Simulation summary

rev-vdW-DF2 run on Pt5PdS12 (C2/m) finished: volume = 19.2 Å³/atom
r2SCAN+rVV10 run on Si2H2Cl4 (P2_1/c) finished: volume = 22.6 Å³/atom
SevenNet-l3i5 (machine-learned potential) run on ordered Zn0.8Cd0.2S0.8Te0.2 (I4/m) finished: volume = 19.2 Å³/atom
SevenNet-0 (machine-learned potential) run on Ag2HgGeS2Se2 (Fmm2) finished: volume = 25.8 Å³/atom